## methyl-functionalized amorphous SiO2 (model of SiOCH) with 2.8 Si-CH3/nm² and 1.4 OH/nm², reaction OctSH → C8H17S* + H* (by S-H scission, opening one of the surface's Si-O bonds; OctSH = 1-octanethiol), 2.90 nm² supercell, gas pressure 10 Pa
transition-state theory on rev-vdW-DF2//r2SCAN+rVV10 results
remark: this method missed its lab check on sticking probabilities; one patch of a glass that a learned potential made; the slab may have a lower form
Arrhenius activation energy referenced to the adsorbed state at 250 °C: 1.36 eV
log10[k(250 °C)/s⁻¹] for the adsorbed precursor state reacting: -0.8
log10(k_−1/s⁻¹) for the reverse step at 250 °C: 5.0
log10(forward TOF / s⁻¹) at 250 °C, without the back reaction: -8.2

## clean tungsten (110) surface, reaction Ru(EtCp)2 → C14H17Ru* + H* (by C-H scission; Ru(EtCp)2 = bis(ethylcyclopentadienyl)ruthenium) at a full inhibitor layer of butanethiol (bound by BuSH → C4H9* + S* + ½ H2; 2.7 per nm²), less one molecule per cell,, 1.48 nm² supercell, gas pressure 10 Pa
transition-state theory on optB88-vdW//r2SCAN+rVV10 results
remark: not checked against measurements; with estimated vibrations
Arrhenius activation energy referenced to the adsorbed state at 250 °C: 1.18 eV
log10[k(250 °C)/s⁻¹] for the adsorbed precursor state reacting: 1.7
log10 of the reaction probability at 250 °C: 0.0

## amorphous Si3N4 with 4.3 NH2 and 4.3 NH per 100 Å² of surface, reaction N-H* + Hf(NMe2)4 → N-Hf(NMe2)3* + HNMe2 (Hf(NMe2)4 = tetrakis(dimethylamido)hafnium) at a full inhibitor layer of HCOOH (bound by HCOOH + NH2* → CHO2* + NH3; 4.3 per nm²), 1.16 nm² supercell, gas pressure 10 Pa
transition-state theory on HSE06-D3(BJ)//r2SCAN+rVV10 results
remark: not checked against measurements; an unconfirmed saddle; its edge-sharing tetrahedra may be unusually reactive; one patch of a glass that a learned potential made; the slab has a lower form; with estimated vibrations
Arrhenius activation energy referenced to the adsorbed state at 250 °C: 0.67 eV
log10[k(250 °C)/s⁻¹] for the adsorbed precursor state reacting: 6.6
log10(k_−1/s⁻¹) for the reverse step at 250 °C: 7.0
log10 of the reaction probability at 250 °C: -5.4

## clean copper (111) surface, reaction [CH3O3S]* + Ru(tmm)(CO)3 → [CH3O3S]Ru(tmm)(CO)2* + CO (Ru(tmm)(CO)3 = tricarbonyl(trimethylenemethane)ruthenium) at a full inhibitor layer of methanesulfonic acid (bound by MeSO3H → CH3SO3* + ½ H2; 5.4 per nm²), 1.48 nm² supercell, gas pressure 10 Pa
transition-state theory on optB88-vdW//r2SCAN+rVV10 results
remark: not checked against measurements; an unconfirmed saddle; the reference layer relaxed to a lower form; with estimated vibrations
Arrhenius activation energy referenced to the adsorbed state at 250 °C: 1.76 eV
log10[k(250 °C)/s⁻¹] for the adsorbed precursor state reacting: -3.9
log10(k_−1/s⁻¹) for the reverse step at 250 °C: 7.3
log10 of the reaction probability at 250 °C: -16.8

## amorphous HfO2 with 6.7 OH/nm², reaction C6H11O* + H2O → C6H12O + OH* at a full inhibitor layer of 3-hexyne (bound by hexyne + H* → C6H11*; 2.5 per nm²), 1.19 nm² supercell, gas pressure 10 Pa
transition-state theory on optB88-vdW//r2SCAN+rVV10 results
remark: r2SCAN+rVV10 missed its lab check on layers' densities and losses; one patch of a glass that a learned potential made
Arrhenius activation energy referenced to the adsorbed state at 250 °C: 0.78 eV
log10[k(250 °C)/s⁻¹] for the adsorbed precursor state reacting: 5.2
log10(k_−1/s⁻¹) for the reverse step at 250 °C: 12.7
Arrhenius activation energy of the gaseous product's desorption step, 250 °C: 0.76 eV
log10 of the desorption rate constant of the gaseous product in s⁻¹ at 250 °C: 11.0
log10 of the reaction probability at 250 °C: -4.7

## bare Ru(0001), reaction Hf(NMe2)4 → C8H23HfN4* + H* (by C-H scission; Hf(NMe2)4 = tetrakis(dimethylamido)hafnium) at a full inhibitor layer of pivalic acid (bound by tBuCOOH → C5H9O2* + ½ H2; 3.8 per nm²), less one molecule per cell,, 1.57 nm² cell, gas at 10 Pa
transition-state theory on rev-vdW-DF2//r2SCAN+rVV10 results
remark: not checked against measurements; the inhibitors move aside, over an unknown barrier; with estimated vibrations
Arrhenius activation energy referenced to the adsorbed state at 250 °C: 0.61 eV
log10[k(250 °C)/s⁻¹] for the adsorbed precursor state reacting: 2.7
log10(k_−1/s⁻¹) for the reverse step at 250 °C: 10.1
log10 of the reaction probability at 250 °C: -9.4

## amorphous Al2O3 with 7.2 OH per nm², reaction [CHO2]* + Mo(CO)6 → [CHO2]Mo(CO)5* + CO at a full inhibitor layer of HCOOH (bound by HCOOH + OH* → CHO2* + H2O; 4.5 per nm²), 1.11 nm² cell, gas at 10 Pa
transition-state theory on rev-vdW-DF2//r2SCAN+rVV10 results
remark: not checked against measurements; one patch of a glass that a learned potential made; the slab has a lower form; with estimated vibrations
Arrhenius activation energy referenced to the adsorbed state at 250 °C: 1.26 eV
log10[k(250 °C)/s⁻¹] for the adsorbed precursor state reacting: 0.6
log10(k_−1/s⁻¹) for the reverse step at 250 °C: 7.5
log10 of the reaction probability at 250 °C: -12.8

## clean (100) surface of TiN, reaction Hf(NMe2)4 → C8H23HfN4* + H* (by C-H scission, on the surface's metal atoms; Hf(NMe2)4 = tetrakis(dimethylamido)hafnium) at a full inhibitor layer of aniline (bound by aniline → C6H6N* + ½ H2; 4.5 per nm²), 1.78 nm² supercell, gas pressure 10 Pa
transition-state theory on optB88-vdW//r2SCAN+rVV10 results
remark: not checked against measurements; from a constrained structure, not a true saddle; its electronic state is in doubt; with estimated vibrations
Arrhenius activation energy referenced to the adsorbed state at 250 °C: 3.30 eV
log10[k(250 °C)/s⁻¹] for the adsorbed precursor state reacting: -24.0

## bare C54-TiSi2(001), reaction RuCpEt(CO)2 → C9H9O2Ru* + H* (by C-H scission; RuCpEt(CO)2 = dicarbonyl(cyclopentadienyl)(ethyl)ruthenium), 1.57 nm² cell, gas at 10 Pa
transition-state theory on r2SCAN+rVV10 results
remark: this method missed its lab check on sticking probabilities; includes a rearrangement of the surface; the adsorbed molecule has a nearly broken bond; the slab has a lower form; with estimated vibrations
Arrhenius activation energy referenced to the adsorbed state at 250 °C: 0.79 eV
log10 of the attempt frequency for reaction from the adsorbed state in s⁻¹ at 250 °C: 12.7
log10[k(250 °C)/s⁻¹] for the adsorbed precursor state reacting: 5.1

## amorphous Ta2O5 with 4.7 OH/nm², reaction O-H* + HfCl4 → O-HfCl3* + HCl at a full inhibitor layer of (dimethylamino)trimethylsilane (bound by SiMe3(NMe2) + H* → SiC3H9* + C2H7N; 3.9 per nm²), less one molecule per cell,, 1.27 nm² supercell, gas pressure 10 Pa
transition-state theory on r2SCAN+rVV10 results
remark: not checked against measurements; one patch of a glass that a learned potential made; the slab has a lower form; with estimated vibrations
Arrhenius activation energy referenced to the adsorbed state at 250 °C: 0.99 eV
log10 of the attempt frequency for reaction from the adsorbed state in s⁻¹ at 250 °C: 13.1
log10[k(250 °C)/s⁻¹] for the adsorbed precursor state reacting: 3.5
log10(k_−1/s⁻¹) for the reverse step at 250 °C: 11.8
log10 of the reaction probability at 250 °C: -5.9

## clean molybdenum (110) surface, reaction Hf(OtBu)4 → Hf(OtBu)3* + OtBu* (Hf(OtBu)4 = tetrakis(tert-butoxo)hafnium), 1.54 nm² supercell, gas pressure 10 Pa
transition-state theory on rev-vdW-DF2//r2SCAN+rVV10 results
remark: this method missed its lab check on sticking probabilities
Arrhenius activation energy referenced to the adsorbed state at 250 °C: 0.40 eV
log10[k(250 °C)/s⁻¹] for the adsorbed precursor state reacting: 9.7
log10(k_−1/s⁻¹) for the reverse step at 250 °C: 2.8
log10 of the reaction probability at 250 °C: 0.0